Computed values

complex formation equilibrium C₆H₅N₃ + [Ni(C₆H₅N₃)(H₂O)₅]²⁺ ⇌ [Ni(C₆H₅N₃)₂(H₂O)₄]²⁺ + H₂O in aqueous medium, ligand, in any protonation state: benzotriazole / r²SCAN-D4/SMD//B3LYP-D4 with 12 explicit outer waters (remark: the same calculation in ωB97M-V/SMD missed its lab check; the method's mean absolute error on like measurements is 2.9 log units) / log10 of the binding constant at 25 °C 1.7